Simulation summary

## MoZrS₄ (Pm, monoclinic), (001)-plane biaxial strain: +3%
r²SCAN+D3(BJ) results
lowest optical phonon frequency at Γ (imaginary shown as negative): 105.2 cm^-1

## beta-AuSe
rVV10 results
DOS within ~0.2 eV of E_F: 0.127 states/eV per atom

## ZrCaP₂O₈ (P3̄m1, trigonal)
MS-PBEl results
electron effective mass m*: 0.81 m0

## InS (Pnnm)
DFT-HSE06 results
remark: doubtful: the result may owe much to the strain of another method's geometry
calculated energy band gap: 2.20 eV
lab value: band gap 2.07 eV (β, orthorhombic, indirect)

## BaAg2Si2 (I4/mmm)
DFT-PBEsol results
cell volume per atom: 20.9 Å^3/atom

## Mg₃HgSe₃Te (P3m1, trigonal)
PET-OMat-S+D3(BJ) (machine-learned potential) results
remark: without LO-TO splitting
highest optical phonon frequency at Γ: 287 cm^-1

## RbBrCl₂ (R3̄m, rhombohedral)
vdW-DF2 results
remark: without LO-TO splitting
highest optical phonon frequency at Γ: 236 cm^-1

## Ga₂Sb₂Te₅Se (Cm, monoclinic), lattice parameters set to Ga₂Al₂Te₅Se values
r²SCAN+D4+SOC results
calculated energy band gap: 0.49 eV

## ZnNb₂Zr₂ (I4/mmm, tetragonal)
PET-OMAD-S (machine-learned potential) results
Hill-averaged shear modulus G_H: 28.76 GPa
E_Hill: 79.44 GPa
elastic stiffness constant C11: 152.7 GPa
elastic stiffness constant C12: 98.47 GPa
elastic stiffness constant C13: 94.69 GPa
elastic stiffness constant C33: 126.9 GPa

## Ga₄InAs₃Sb₂ (R3m, rhombohedral)
SevenNet-l3i5 (machine-learned potential) results
lowest optical phonon frequency at Γ (imaginary shown as negative): 32.15 cm^-1

## AuAgBr₂Cl₂ (P1̄, triclinic), (001)-plane biaxial strain: -4.5%
PET-MAD-S 1.6+D3(BJ) (machine-learned potential) results
cell volume per atom: 24.9 Å^3/atom

## GaK₂H₅ (P4/mmm, tetragonal)
DFT (LDA) results
remark: without LO-TO splitting
highest optical phonon frequency at Γ: 1483 cm^-1